DFT results

According to r²SCAN, HfSi6CGe6 in Cm has a mean atomic volume of 19.5 Å^3/atom.

At the LDA level, MgRh4CoGa2 in P4/mmm (+1.2% shear strain between [001] and [110]) shows a magnetic moment of 0.38 μB per atom.